DFT results

Formula & Space group & Method & Calculated band gap E$_{g}$ [eV] & experimental value \\
\hline
rock-salt GaN & Fm-3m & HSE & 1.95 & GaN (P63mc): band gap = 3.44 eV (direct) \\
Cs2AgCl4 & Cmmm & HSE & 0.62 & - \\
hexagonal CuKSe & P6$_{3}$/mmc & HSE & 1.39 & - \\
K2GdF5 & Cmcm & r2SCAN+rVV10 & 6.14 & - \\